First-principles data

Within harmonic transition-state theory on RPBE//rev-vdW-DF2, the reaction N2* → 2 N* on Si-terminated hexagonal MoSi2(10-11) is found to have a log10 of the reverse rate constant in s⁻¹ at 300 °C, per site at unit coverages of -1.2 and a log10 γ at 300 °C, γ = reaction probability per gas-surface collision of -16.7.